Calculated properties

r²SCAN predicts that W₄Ga (Fmmm) has a net magnetic moment of 0.0 μB/atom.
r2SCANh predicts that MgUZr₂₂O₂₄N₁₆ (Pm) has a net magnetic moment of 0.0 μB/atom.
HSE06+D3 gives (NH₄)₈(SeO₃I)(IO₄)₇ (P1) a net magnetic moment of 0.0 μB/atom.
r²SCAN predicts that Mg6Pt5Zn (P2/m) has a net magnetic moment of 0.0 μB/atom.
r²SCAN gives AgHF₂ (Pa3̄) a net magnetic moment of 0.0 μB/atom.
r²SCAN gives Mg₅InTe₆ (R3̄m) a net magnetic moment of 0.0 μB/atom.
r2SCAN+rVV10 gives KCa11Sb6 (I4/mmm) a net magnetic moment of 0.0 μB/atom.
r²SCAN gives Zr₂Fe₃Co (R3̄m) a net magnetic moment of 1.2 μB/atom.
rev-vdW-DF2 predicts that Bi₂TeS₂ (R3̄m) has a net magnetic moment of 0.0 μB/atom.
r2SCAN+rVV10 gives KTl₄In₅Se₁₀ (I4/mcm) a net magnetic moment of 0.0 μB/atom.
GGA-PBEsol predicts that ReRuAlSi₂ (I4mm) has a net magnetic moment of 0.0 μB/atom.
r²SCAN predicts that Bi₂GeTeO₈ (I4̄) has a net magnetic moment of 0.0 μB/atom.